Relaxed structures from a DFT study of these cases:
- an O vacancy with added H near the interface of amorphous La2O3 on amorphous HfO2
- an O vacancy near the interface of amorphous La2O3 on amorphous HfO2

They can include metastable forms and reference structures, such as a clean host or a free molecule. Learned potentials proposed many of the starting structures, and made any amorphous part.

A periodic cell (HHf40La36O133, charge +2, net moment 1 μB), relaxed in r2SCAN:
210
Lattice="11 0 0 0 11 0 0 0 24.8596" pbc="T T T"
La 1.979 9.252 0.052
O 4.432 6.207 0.296
Hf 9.639 7.164 0.297
O 8.267 2.219 0.358
La 1.148 4.811 0.439
O 0.547 7.494 0.791
La 7.62 10.603 0.908
O 0.713 10.872 0.895
La 4.45 1.971 1.113
La 7.547 4.414 1.397
O 8.861 8.562 1.437
O 0.301 2.99 1.552
O 9.537 5.623 1.624
O 5.912 8.633 1.561
O 2.885 8.601 2.044
O 6.048 0.612 2.327
O 4.28 3.732 2.537
La 4.023 6.031 2.77
La 0.784 0.774 2.993
O 1.543 5.647 2.953
O 6.412 5.851 3.009
O 3.266 0.843 3.217
La 0.817 7.897 3.212
La 4.57 9.796 3.216
O 9.461 0.192 3.436
La 7.752 7.783 3.383
O 8.093 3.502 3.493
La 10.568 4.199 3.599
La 7.568 1.258 4.081
O 9.806 7.754 4.427
O 1.012 2.586 4.55
O 1.087 9.945 4.458
La 3.473 2.784 4.579
O 6.691 9.473 4.569
La 6.528 4.618 5.035
O 4.147 5.08 5.026
O 3.916 8.221 4.987
O 5.809 2.404 5.542
La 9.89 10.02 5.659
O 7.358 6.618 5.812
O 10.076 4.303 5.851
O 8.583 0.91 6.247
La 2.66 10.405 6.2
La 2.768 6.399 6.545
O 0.757 7.499 6.52
La 5.774 8.273 6.492
La 9.646 6.468 6.595
O 2.782 1.827 6.724
La 0.456 2.568 6.907
O 5.086 10.428 7.149
O 0.594 10.764 7.166
La 6.662 1.13 7.475
O 1.7 4.478 7.738
O 9.161 8.746 7.659
O 3.13 8.516 7.845
O 4.554 5.559 8.051
La 3.885 3.308 8.301
La 0.643 8.781 8.522
O 6.445 3.043 8.842
O 9.508 5.879 8.917
O 5.97 8.005 9.066
O 0.391 2.319 9.432
La 4.352 9.841 9.377
O 7.431 0.096 9.584
O 4.284 1.203 9.593
La 7.464 5.012 9.565
La 8.07 8.761 9.694
La 0.543 4.901 9.913
La 3.952 6.519 10.029
O 1.685 7.01 9.996
O 2.069 10.229 9.99
La 9.681 0.836 10.32
O 3.019 4.045 10.422
O 10.254 9.536 10.424
O 9.138 3.561 10.709
La 2.122 1.343 10.762
La 6.065 1.715 11.103
H 8.359 3.312 11.236
O 6.275 3.966 11.541
O 3.922 8.54 11.545
O 7.668 6.331 11.578
La 1.334 8.844 11.782
O 8.327 1.49 12.207
O 0.102 1.133 12.294
O 7.801 9.776 12.326
O 3.882 1.649 12.363
O 4.572 5.908 12.384
O 10.821 7.062 12.364
O 1.003 4.613 12.451
La 3.284 3.916 12.817
La 10.065 3.139 13.044
Hf 6.535 5.356 12.966
La 8.753 7.86 13.074
O 2.134 10.734 13.204
Hf 4.271 7.736 13.335
O 6.081 0.916 13.641
O 2.267 7.494 13.594
Hf 8.104 0.177 13.675
O 6.289 7.385 13.722
Hf 0.775 6.184 13.844
Hf 3.94 0.423 14.025
O 9.982 9.893 14.175
Hf 0.553 0.463 14.293
O 4.436 9.471 14.404
O 5.39 4.386 14.491
O 9.651 1.459 14.623
O 1.224 2.345 14.617
O 7.917 5.871 14.702
O 10.633 4.612 14.761
O 2.442 5.035 14.888
O 10.331 7.266 15.033
O 4.147 2.106 15.058
Hf 6.264 2.5 15.056
O 7.673 9.07 15.435
O 4.488 7.07 15.473
O 7.517 0.872 15.719
Hf 6.617 7.215 15.77
O 2.629 10.905 15.832
Hf 1.159 3.762 16.041
O 8.062 3.442 16.054
Hf 4.168 4.935 16.124
Hf 9.36 5.451 16.13
Hf 9.719 8.942 16.092
O 10.987 0.027 16.294
O 5.089 0.088 16.378
Hf 3.946 9.125 16.38
Hf 9.319 1.46 16.763
O 5.462 3.051 16.909
O 2.944 3.477 16.908
O 0.387 5.688 16.892
O 8.594 7.202 16.973
Hf 6.816 10.343 17.024
Hf 3.758 1.572 17.198
O 10.689 2.949 17.176
O 5.958 5.617 17.203
O 2.246 8.394 17.185
O 5.755 8.528 17.186
O 8.813 10.445 17.45
O 3.35 6.054 17.617
Hf 1.46 10.347 17.593
O 10.858 8.91 17.765
Hf 7.12 3.74 17.901
O 1.853 1.41 18.033
O 8.794 4.922 18.063
O 7.874 1.871 18.206
O 3.514 10.37 18.209
Hf 1.422 6.634 18.304
O 10.092 1.082 19.043
O 1.423 4.527 18.995
Hf 4.821 6.271 18.975
O 6.243 10.365 18.963
O 4.61 1.721 19.136
Hf 0.58 2.657 19.187
Hf 8.889 6.527 19.241
O 8.479 8.508 19.206
Hf 9.842 10.03 19.329
O 6.835 6.523 19.637
O 0.918 10.373 19.575
O 10.862 6.967 19.658
O 4.442 4.572 19.839
O 7.037 3.464 19.891
Hf 4.465 10.82 19.944
O 2.722 6.663 20.066
O 4.777 7.983 20.052
Hf 6.682 8.654 20.128
O 9.947 3.309 20.316
Hf 8.432 1.888 20.353
Hf 5.247 2.87 20.806
Hf 2.429 4.702 20.83
O 8.481 10.784 20.765
O 1.721 2.632 20.853
O 3.14 9.675 21.116
O 10.344 9.142 21.232
O 9.059 5.884 21.277
O 5.739 9.986 21.388
O 0.639 5.228 21.493
Hf 1.219 9.981 21.485
O 4.122 1.086 21.647
O 6.7 1.692 21.638
Hf 3.619 7.685 21.833
O 7.556 7.975 21.777
Hf 10.832 7.051 21.937
O 3.716 3.524 22.056
Hf 10.122 4.062 22.289
O 6.102 4.276 22.284
O 9.086 2.219 22.406
O 1.542 8.156 22.428
Hf 7.34 5.971 22.48
Hf 8.555 9.602 22.528
O 2.993 5.884 22.562
O 1.099 0.458 22.719
O 5.375 6.732 22.679
Hf 2.462 2.066 22.864
Hf 5.009 10.763 23.111
O 9.678 8.106 23.335
O 0.647 3.153 23.376
O 8.387 4.427 23.415
Hf 7.263 2.596 23.473
Hf 4.485 4.804 23.621
O 4.121 8.872 23.624
O 10.61 5.785 23.65
O 6.715 9.474 23.815
O 9.094 10.761 23.96
O 3.378 0.624 24.125
O 6.073 1.01 24.218
O 3.064 3.469 24.45
O 7.416 6.661 24.435
La 10.477 1.477 24.592
Hf 5.694 7.8 24.63
O 5.856 3.656 24.725

A periodic cell (HHf40La36O133, charge +1), relaxed in r2SCAN:
210
Lattice="11 0 0 0 11 0 0 0 24.8596" pbc="T T T"
La 1.98 9.159 0.09
La 1.223 4.695 0.299
O 4.429 6.156 0.288
Hf 9.671 7.112 0.343
O 8.28 2.168 0.359
O 0.594 7.346 0.853
La 7.61 10.55 0.913
O 0.71 10.812 0.879
La 4.368 1.939 1.087
O 8.88 8.522 1.449
O 0.316 3.025 1.499
La 7.585 4.35 1.458
O 5.911 8.566 1.579
O 9.496 5.634 1.728
O 2.9 8.533 2.064
O 6.009 0.605 2.266
O 3.714 3.806 2.352
La 4.029 6.009 2.825
La 0.748 0.797 2.965
O 3.243 0.83 3.119
O 6.37 5.712 3.052
La 4.559 9.784 3.225
La 0.78 7.973 3.306
O 9.479 0.154 3.416
La 7.699 7.71 3.406
O 8.15 3.471 3.545
La 10.601 4.28 3.672
O 1.576 5.887 3.772
La 7.555 1.228 4.022
O 0.97 2.589 4.54
La 3.452 2.772 4.508
O 9.733 7.843 4.47
O 6.608 9.415 4.511
O 1.094 10.025 4.479
O 4.268 4.94 5.043
O 3.864 8.229 5.018
O 5.76 2.274 5.306
La 6.602 4.525 5.256
La 9.875 10.077 5.687
O 7.334 6.662 5.814
O 10.031 4.379 5.876
O 8.475 0.911 6.209
La 2.647 10.461 6.226
La 2.602 6.422 6.295
O 0.678 7.692 6.514
La 5.692 8.234 6.549
La 9.616 6.573 6.608
O 2.814 1.93 6.722
La 0.488 2.632 6.905
O 5.082 10.465 7.14
O 0.567 10.887 7.199
La 6.573 1.242 7.431
O 1.697 4.564 7.673
O 9.11 8.826 7.67
O 4.342 5.889 7.861
O 3.051 8.717 7.868
O 6.481 3.566 7.987
La 3.936 3.533 8.142
La 0.641 8.854 8.551
O 9.661 5.982 8.945
O 5.915 8.149 9.114
O 0.529 2.44 9.347
La 4.343 9.977 9.372
O 4.482 1.387 9.532
La 7.767 4.819 9.548
O 7.443 0.275 9.568
La 8.047 8.977 9.687
La 0.6 4.966 9.911
La 3.956 6.667 9.953
O 1.691 7.112 10.017
O 2.069 10.361 10.032
La 9.764 1.005 10.233
O 3.174 4.117 10.375
O 10.234 9.613 10.437
O 9.11 3.356 10.555
La 2.203 1.495 10.654
H 4.823 4.102 10.826
O 5.769 4.043 11.163
La 6.149 1.62 11.326
O 3.905 8.589 11.584
O 7.828 5.865 11.754
La 1.301 8.888 11.793
O 8.365 1.238 12.196
O 0.117 1.369 12.222
O 10.794 7.064 12.332
O 7.646 9.589 12.327
O 3.866 1.6 12.371
O 0.993 4.636 12.411
O 4.434 5.873 12.391
La 9.581 3.272 12.89
La 3.138 3.856 12.918
Hf 6.365 5.213 12.941
La 8.682 7.691 13.044
Hf 4.218 7.698 13.338
O 2.042 10.712 13.262
O 6.041 0.777 13.632
O 2.216 7.499 13.601
O 6.247 7.232 13.676
Hf 8.075 10.983 13.676
Hf 0.741 6.163 13.806
Hf 3.87 0.354 14.03
Hf 0.438 0.621 14.144
O 9.889 9.884 14.119
O 4.425 9.429 14.435
O 5.271 4.356 14.51
O 9.599 1.537 14.559
O 1.368 2.319 14.631
O 10.6 4.561 14.714
O 7.869 5.797 14.753
O 2.407 5.034 14.906
Hf 6.263 2.442 14.975
O 10.283 7.228 14.989
O 4.172 2.023 15.058
O 7.649 9.004 15.407
O 4.483 7.049 15.489
O 7.514 0.786 15.675
Hf 6.587 7.146 15.758
O 2.722 10.873 15.909
O 8.041 3.356 16.023
Hf 1.128 3.737 16.008
Hf 9.71 8.913 16.044
Hf 9.355 5.418 16.114
O 10.994 0.034 16.198
Hf 4.157 4.879 16.169
Hf 3.962 9.087 16.421
O 5.126 0.045 16.463
Hf 9.305 1.429 16.684
O 5.432 3.046 16.892
O 2.908 3.429 16.895
O 0.371 5.676 16.879
O 8.619 7.176 16.981
Hf 6.834 10.281 17.042
Hf 3.761 1.528 17.184
O 10.678 2.909 17.162
O 5.954 5.585 17.208
O 2.236 8.361 17.174
O 5.777 8.465 17.221
O 8.837 10.42 17.423
Hf 1.449 10.329 17.545
O 3.348 6.037 17.639
O 10.849 8.901 17.71
Hf 7.111 3.666 17.864
O 1.85 1.36 18.047
O 8.767 4.88 18.033
O 7.893 1.812 18.184
Hf 1.419 6.608 18.292
O 3.5 10.297 18.26
O 1.418 4.505 18.986
Hf 4.84 6.253 18.977
O 6.26 10.326 18.986
O 10.115 1.03 19.089
O 4.615 1.679 19.136
Hf 0.575 2.621 19.165
Hf 8.886 6.493 19.204
O 8.48 8.477 19.2
Hf 9.856 9.985 19.317
O 6.849 6.498 19.644
O 10.855 6.945 19.642
O 0.932 10.27 19.555
O 4.458 4.551 19.828
O 7.043 3.418 19.863
Hf 4.476 10.779 19.946
O 2.719 6.639 20.081
O 4.789 7.95 20.078
Hf 6.696 8.622 20.147
Hf 8.439 1.84 20.343
O 9.94 3.282 20.299
O 1.723 2.6 20.828
Hf 5.264 2.833 20.785
Hf 2.433 4.672 20.813
O 8.485 10.729 20.769
O 10.342 9.095 21.241
O 3.162 9.643 21.164
O 9.065 5.846 21.273
O 5.754 9.951 21.406
O 0.644 5.197 21.491
Hf 1.228 9.928 21.473
O 6.714 1.664 21.626
O 4.13 1.051 21.651
Hf 3.617 7.635 21.846
O 7.574 7.934 21.797
Hf 10.823 7.012 21.939
O 3.731 3.497 22.011
Hf 10.113 4.023 22.264
O 6.122 4.225 22.297
O 9.095 2.175 22.399
O 1.542 8.107 22.431
Hf 7.358 5.932 22.494
Hf 8.574 9.557 22.536
O 2.987 5.833 22.586
O 1.085 0.432 22.674
O 5.384 6.673 22.678
Hf 2.487 2.003 22.803
Hf 5.002 10.698 23.122
O 0.652 3.12 23.35
O 8.399 4.379 23.413
O 9.714 8.079 23.375
Hf 7.262 2.552 23.483
Hf 4.514 4.76 23.607
O 4.12 8.806 23.647
O 10.608 5.734 23.652
O 6.707 9.424 23.834
O 9.077 10.735 23.964
O 3.362 0.563 24.117
O 6.06 0.975 24.196
O 3.08 3.375 24.358
O 7.43 6.614 24.444
La 10.486 1.428 24.564
Hf 5.697 7.738 24.65
O 5.858 3.62 24.761

A periodic cell (HHf40La36O133, charge +1), relaxed in r2SCAN:
210
Lattice="11 0 0 0 11 0 0 0 24.8596" pbc="T T T"
La 1.994 9.2 0.085
O 8.287 2.185 0.343
La 1.206 4.727 0.309
O 4.426 6.187 0.281
Hf 9.695 7.152 0.335
O 0.61 7.397 0.841
La 7.622 10.592 0.916
O 0.732 10.855 0.879
La 4.39 1.969 1.105
La 7.618 4.391 1.386
O 8.884 8.554 1.435
O 0.321 3.037 1.496
O 5.917 8.613 1.572
O 9.551 5.645 1.687
O 2.916 8.579 2.055
O 6.041 0.644 2.296
O 3.805 3.806 2.377
La 4.023 6.047 2.807
La 0.775 0.812 2.971
O 6.41 5.768 2.99
O 3.272 0.867 3.152
La 4.574 9.815 3.231
La 0.821 7.97 3.321
O 9.477 0.184 3.383
La 7.727 7.772 3.396
O 8.137 3.483 3.468
La 10.611 4.293 3.654
O 1.588 5.851 3.666
La 7.59 1.253 4.051
O 9.76 7.839 4.45
O 0.991 2.617 4.522
La 3.469 2.809 4.541
O 6.644 9.471 4.532
O 1.119 10.031 4.472
O 4.292 5.022 4.974
O 3.896 8.223 4.977
La 6.631 4.594 5.074
O 5.818 2.374 5.421
La 9.904 10.063 5.683
O 9.953 4.349 5.841
O 7.349 6.674 5.77
O 8.593 0.959 6.226
La 2.672 10.422 6.241
La 2.66 6.368 6.355
O 0.717 7.621 6.487
La 5.709 8.227 6.529
La 9.62 6.541 6.614
O 2.809 1.858 6.683
La 0.455 2.573 6.875
O 5.094 10.418 7.147
O 0.604 10.797 7.186
La 6.637 1.158 7.439
O 1.648 4.504 7.61
O 9.12 8.818 7.611
O 3.136 8.54 7.848
O 4.391 5.655 7.909
La 3.88 3.369 8.26
La 0.669 8.779 8.539
O 6.458 3.122 8.68
O 9.581 6.069 8.957
O 5.965 8.024 9.116
O 0.533 2.298 9.286
La 4.378 9.875 9.396
O 7.43 0.154 9.532
O 4.316 1.251 9.569
La 8.104 8.892 9.648
La 7.729 4.816 9.713
La 0.541 4.876 9.887
La 3.969 6.561 9.944
O 1.694 7.042 10.022
O 2.107 10.23 9.985
La 9.7 1.01 10.209
O 2.926 4.045 10.342
O 10.258 9.643 10.388
O 9.333 3.462 10.527
La 2.123 1.349 10.716
La 6.063 1.79 11.135
O 5.956 4.067 11.358
O 3.923 8.572 11.573
La 1.325 8.828 11.768
O 8.077 5.702 11.976
O 8.297 1.346 12.138
O 0.071 1.344 12.24
O 7.655 9.616 12.333
O 3.856 1.621 12.361
O 0.94 4.678 12.414
O 4.43 5.892 12.361
O 10.8 7.135 12.384
La 3.187 3.95 12.697
La 9.58 3.361 12.868
Hf 6.435 5.139 12.979
La 8.683 7.715 13.096
O 2.058 10.746 13.198
Hf 4.244 7.674 13.316
Hf 8.049 0.063 13.597
O 6.018 0.895 13.642
O 2.238 7.501 13.616
O 6.264 7.219 13.676
Hf 0.749 6.172 13.821
Hf 3.892 0.29 13.954
Hf 0.397 0.606 14.128
O 9.872 9.938 14.117
O 4.481 9.417 14.409
O 5.216 4.286 14.477
O 9.628 1.598 14.556
O 1.412 2.292 14.708
O 10.599 4.583 14.744
H 2.87 2.227 14.914
O 2.402 5.021 14.888
O 7.853 5.813 14.866
Hf 6.349 2.512 14.956
O 10.281 7.26 15.024
O 3.873 1.997 15.059
O 7.643 8.986 15.442
O 4.468 7.045 15.479
O 7.545 0.766 15.639
Hf 6.564 7.159 15.765
O 2.677 10.767 15.861
O 8.024 3.316 16.035
Hf 1.11 3.789 16.047
Hf 4.126 4.887 16.133
Hf 9.373 5.475 16.148
Hf 9.699 8.961 16.061
O 10.96 0.034 16.208
O 5.101 0.105 16.398
Hf 3.934 9.09 16.396
Hf 9.291 1.443 16.684
O 5.413 3.019 16.825
O 2.902 3.439 16.914
O 0.394 5.698 16.894
O 8.663 7.21 17.05
Hf 6.81 10.311 17.014
O 10.663 2.928 17.175
O 5.928 5.578 17.205
O 2.251 8.364 17.244
O 5.744 8.497 17.213
Hf 3.76 1.517 17.254
O 8.806 10.426 17.443
Hf 1.437 10.338 17.538
O 3.333 6.032 17.632
O 10.849 8.924 17.722
Hf 7.074 3.672 17.859
O 1.834 1.367 18.033
O 8.732 4.881 18.028
O 7.859 1.813 18.181
O 3.509 10.369 18.237
Hf 1.426 6.637 18.317
O 1.409 4.509 18.992
Hf 4.822 6.261 18.966
O 6.244 10.341 18.97
O 10.096 1.053 19.08
O 4.622 1.706 19.146
Hf 0.564 2.635 19.173
Hf 8.874 6.511 19.196
O 8.484 8.495 19.237
Hf 9.849 10.007 19.324
O 6.837 6.521 19.624
O 0.927 10.307 19.558
O 10.847 6.961 19.652
O 4.449 4.561 19.829
O 7.032 3.434 19.856
Hf 4.475 10.793 19.958
O 2.714 6.647 20.079
O 4.776 7.962 20.07
Hf 6.686 8.635 20.138
Hf 8.432 1.858 20.333
O 9.936 3.3 20.297
O 1.724 2.608 20.831
Hf 5.265 2.86 20.803
Hf 2.426 4.679 20.817
O 8.481 10.758 20.773
O 3.155 9.658 21.145
O 10.342 9.122 21.243
O 9.057 5.858 21.28
O 5.75 9.966 21.402
O 0.64 5.212 21.488
Hf 1.224 9.951 21.473
O 6.709 1.676 21.626
O 4.13 1.068 21.651
Hf 3.617 7.653 21.846
O 7.558 7.952 21.795
Hf 10.821 7.032 21.929
O 3.727 3.513 22.023
Hf 10.107 4.046 22.266
O 6.123 4.247 22.289
O 9.088 2.201 22.391
O 1.541 8.126 22.424
Hf 7.356 5.957 22.5
Hf 8.565 9.577 22.533
O 2.986 5.852 22.579
O 1.093 0.447 22.686
O 5.381 6.693 22.679
Hf 2.485 2.024 22.82
Hf 5.01 10.725 23.125
O 0.651 3.141 23.349
O 8.397 4.4 23.429
O 9.7 8.089 23.358
Hf 7.265 2.567 23.474
Hf 4.509 4.784 23.611
O 10.612 5.758 23.649
O 4.125 8.833 23.636
O 6.71 9.452 23.83
O 9.089 10.748 23.958
O 3.374 0.588 24.12
O 6.069 0.996 24.203
O 3.077 3.405 24.374
O 7.426 6.637 24.449
La 10.492 1.448 24.567
O 5.86 3.642 24.746
Hf 5.701 7.769 24.651

A periodic cell (HHf40La36O133, charge +1), relaxed in r2SCAN:
210
Lattice="11 0 0 0 11 0 0 0 24.8596" pbc="T T T"
La 1.972 9.168 0.101
La 1.23 4.723 0.311
O 4.43 6.17 0.298
O 8.284 2.187 0.363
Hf 9.678 7.126 0.36
O 0.598 7.353 0.882
La 7.622 10.558 0.922
O 0.712 10.836 0.862
La 4.382 1.949 1.105
O 8.868 8.534 1.448
O 0.327 3.045 1.497
La 7.581 4.363 1.466
O 5.913 8.567 1.594
O 9.495 5.643 1.735
O 2.903 8.567 2.063
O 6.023 0.598 2.269
O 3.78 3.804 2.38
La 4.062 6.015 2.863
La 0.775 0.787 2.961
O 3.26 0.843 3.108
O 6.395 5.713 3.066
La 4.572 9.791 3.232
O 9.505 0.144 3.403
La 7.713 7.708 3.411
La 0.838 7.952 3.357
O 8.16 3.456 3.532
La 10.603 4.274 3.661
O 1.604 5.844 3.765
La 7.585 1.218 4.013
O 0.977 2.583 4.519
La 3.467 2.772 4.525
O 9.753 7.837 4.459
O 6.621 9.41 4.528
O 1.136 10.027 4.482
O 3.887 8.158 4.966
O 4.305 4.931 5.067
O 5.774 2.232 5.277
La 6.636 4.482 5.276
La 9.906 10.066 5.68
O 7.346 6.637 5.818
O 9.984 4.352 5.862
O 8.531 0.923 6.209
La 2.678 10.438 6.246
La 2.627 6.372 6.327
O 0.708 7.663 6.473
La 5.694 8.191 6.528
La 9.627 6.558 6.594
O 2.824 1.898 6.729
La 0.455 2.589 6.86
O 5.096 10.408 7.14
O 0.611 10.825 7.2
La 6.586 1.189 7.403
O 1.637 4.522 7.631
O 9.128 8.826 7.622
O 3.106 8.624 7.842
O 6.497 3.502 7.94
O 4.317 5.778 7.925
La 3.91 3.463 8.213
La 0.678 8.794 8.533
O 9.579 6.091 8.945
O 5.963 8.041 9.118
O 0.442 2.326 9.253
La 4.415 9.875 9.385
O 7.397 0.209 9.536
O 4.435 1.335 9.508
La 7.71 4.811 9.505
La 8.105 8.886 9.645
La 0.52 4.888 9.854
La 3.937 6.529 10.006
O 1.681 7.032 10.025
O 2.146 10.227 9.998
La 9.661 1 10.181
O 2.837 3.981 10.356
O 10.271 9.653 10.377
La 2.125 1.386 10.533
O 9.194 3.427 10.499
O 5.862 4.098 11.028
La 6.027 1.718 11.283
O 3.93 8.478 11.571
O 7.896 5.782 11.838
La 1.306 8.841 11.769
O 8.284 1.302 12.153
O 0.082 1.369 12.178
O 3.766 1.536 12.312
O 7.667 9.557 12.293
O 0.848 4.645 12.407
O 10.752 7.115 12.375
O 4.32 5.76 12.486
La 2.967 3.782 12.748
Hf 6.29 5.082 12.704
La 9.586 3.312 12.837
La 8.623 7.661 13.111
O 1.994 10.663 13.275
Hf 4.211 7.659 13.358
O 5.989 0.722 13.602
O 2.198 7.487 13.606
Hf 8.04 10.995 13.587
O 6.219 7.165 13.669
Hf 0.709 6.186 13.811
Hf 3.811 0.383 14.014
Hf 0.374 0.603 14.08
O 9.842 9.915 14.11
O 4.37 9.44 14.415
O 9.585 1.584 14.525
O 1.368 2.288 14.567
O 10.578 4.581 14.726
O 5.674 4.536 14.759
O 2.446 4.985 14.857
O 7.881 5.825 14.95
O 4.177 2.143 14.962
Hf 6.246 2.317 15.01
H 6.605 4.82 15.038
O 10.295 7.259 15.023
O 4.435 7.072 15.506
O 7.643 8.943 15.451
O 7.536 0.717 15.618
Hf 6.514 7.164 15.762
Hf 1.112 3.696 15.935
O 2.738 10.934 15.918
O 7.977 3.265 16.021
Hf 9.719 8.966 16.067
O 10.983 0.043 16.174
Hf 4.089 4.892 16.191
Hf 9.448 5.509 16.197
O 5.158 0.147 16.432
Hf 3.931 9.13 16.411
Hf 9.281 1.454 16.652
O 5.383 3.047 16.917
O 2.861 3.433 16.904
O 0.462 5.681 16.859
Hf 6.826 10.289 17.05
O 10.67 2.928 17.14
O 8.771 7.239 17.102
Hf 3.758 1.557 17.213
O 5.932 5.611 17.245
O 2.24 8.388 17.189
O 5.735 8.503 17.212
O 8.823 10.439 17.428
O 3.352 6.022 17.648
Hf 1.439 10.376 17.556
O 10.861 8.967 17.733
Hf 7.091 3.666 17.855
O 8.743 4.895 18.036
O 1.834 1.385 18.059
O 7.874 1.806 18.173
O 3.51 10.347 18.241
Hf 1.427 6.619 18.326
O 1.408 4.542 19.014
Hf 4.847 6.266 19.001
O 6.249 10.339 18.989
O 10.11 1.062 19.098
O 4.593 1.698 19.153
Hf 0.567 2.661 19.169
Hf 8.881 6.532 19.209
O 8.477 8.517 19.249
Hf 9.856 10.021 19.336
O 10.855 6.967 19.641
O 0.938 10.311 19.571
O 6.846 6.527 19.666
O 4.455 4.566 19.846
O 7.032 3.421 19.852
Hf 4.468 10.795 19.959
O 2.729 6.655 20.083
O 4.786 7.975 20.088
Hf 6.692 8.648 20.179
Hf 8.439 1.863 20.349
O 9.933 3.318 20.298
O 1.718 2.627 20.83
Hf 5.263 2.85 20.803
Hf 2.432 4.69 20.836
O 8.486 10.761 20.788
O 3.159 9.66 21.162
O 9.069 5.875 21.294
O 10.345 9.119 21.25
O 5.75 9.98 21.418
O 0.644 5.228 21.504
Hf 1.228 9.952 21.485
O 6.715 1.684 21.634
O 4.129 1.068 21.66
O 7.572 7.957 21.824
Hf 3.619 7.656 21.863
O 3.729 3.512 22.028
Hf 10.819 7.036 21.957
Hf 10.113 4.049 22.271
O 6.123 4.245 22.296
O 9.098 2.2 22.396
O 1.545 8.126 22.437
Hf 7.358 5.95 22.506
Hf 8.582 9.58 22.55
O 2.987 5.852 22.595
O 1.085 0.458 22.679
O 5.382 6.691 22.685
Hf 2.486 2.022 22.82
Hf 5.002 10.72 23.14
O 0.658 3.147 23.353
O 8.402 4.397 23.42
O 9.727 8.111 23.396
Hf 7.267 2.569 23.492
Hf 4.517 4.776 23.622
O 10.608 5.758 23.665
O 4.118 8.823 23.653
O 6.703 9.444 23.847
O 9.076 10.768 23.967
O 3.362 0.584 24.124
O 6.064 0.995 24.204
O 3.084 3.396 24.377
O 7.428 6.63 24.452
La 10.489 1.458 24.574
Hf 5.697 7.753 24.662
O 5.865 3.638 24.758
